Computed values

V_O with added H near the a-Hf0.5Zr0.5O2/a-SiO2 interface, 1.2 Å from interface 1 on the amorphous Hf0.5Zr0.5O2 side by r2SCAN (remark: one site in one model; not checked against measurements) -> energy to release H to an interstitial site 4.5 Å into amorphous Hf0.5Zr0.5O2, Fermi level at the CBM of amorphous Hf0.5Zr0.5O2 -0.60 eV